Simulation summary

Ti2Ir2Co2GaAl (P-4m2) / PBEsol / density of states within about 0.4 eV of the Fermi level: 0.523 states/eV per atom / spin polarisation near the Fermi level: 37.48 % / largest spin moment on one atom: 0.927 μB
ZrMoN2 (Pnma, orthorhombic), C incorporated on the N sublattice (next to 3 Mo and 3 Zr), 1 in every 16 substituted / r²SCAN / density of states within about 0.4 eV of the Fermi level: 0.268 states/eV per atom
YIrPtSi2 (P4/nmm, tetragonal), neutral vacancy on the Si sublattice (4-fold site), supercell size: 40 atoms / PBEsol / density of states within about 0.4 eV of the Fermi level: 0.372 states/eV per atom
Zn5NiSe8 (F-43m, cubic) / PBEsol / density of states within about 0.4 eV of the Fermi level: 0.692 states/eV per atom
GdFe2B2 (I4/mmm, tetragonal), neutral vacancy on the Fe sublattice, supercell size: 25 atoms / PBEsol / density of states within about 0.4 eV of the Fermi level: 0.798 states/eV per atom / spin polarisation near the Fermi level: -18.44 % / net spin moment of the cell: 37.92 μB / largest spin moment on one atom: 6.985 μB
Rh3Cu5 (R-3m), neutral Rh vacancy, 32-atom cell / optPBE-vdW / density of states within about 0.4 eV of the Fermi level: 0.867 states/eV per atom
TiNiCu4Al2 (Pmmm, orthorhombic), Ge incorporated on the Al sublattice (next to 2 Al, 8 Cu and 2 Ti), biaxial ε∥ = +1% on (010) ≡ {100}_tet, 25% Ge / HSE06 / density of states within about 0.4 eV of the Fermi level: 0.396 states/eV per atom
Hf3SnSe6Te2 (Cm) / rev-vdW-DF2 / density of states within about 0.4 eV of the Fermi level: 0.209 states/eV per atom